1. LaZn3Ga (I4mm): GGA-PBEsol net spin moment 0.00 μB/atom
2. SrMg2As2 (I4/mmm): GGA-PBEsol net spin moment 0.00 μB/atom
3. AlH3 (P63/mmc): HSE06+D3 net spin moment 0.00 μB/atom
4. half-Heusler VNiSb: r²SCAN net spin moment 0.67 μB/atom
5. CsCdIn2 (Cmcm): r²SCAN+rVV10 net spin moment 0.00 μB/atom
6. L-SbOF: r²SCAN+D3 net spin moment 0.00 μB/atom
7. Hf2Be2Zn (Cmmm): r²SCAN net spin moment 0.00 μB/atom
8. EuCN2 (Pnma): r²SCAN net spin moment 1.75 μB/atom
9. Pt6HgIn5 (P-62m): r²SCAN+rVV10 net spin moment 0.00 μB/atom
10. ordered Ba0.5Ca0.5TeS3 (R3): r²SCAN+rVV10 net spin moment 0.00 μB/atom
11. Cs2HgS2 (I4/mmm): r²SCAN+rVV10 net spin moment 0.00 μB/atom
12. KNbTe2 (P63/mmc): r²SCAN net spin moment 0.00 μB/atom